Compound; Space group; Functional; Remark; Formation energy referenced to the P42/mmc phases of CaRhN and MgRhN [meV atom⁻¹]
Ca3MgRh4N4; I-42m, no. 121; TPSS; doubtful: it includes the strain energy of another functional's geometry; 2.404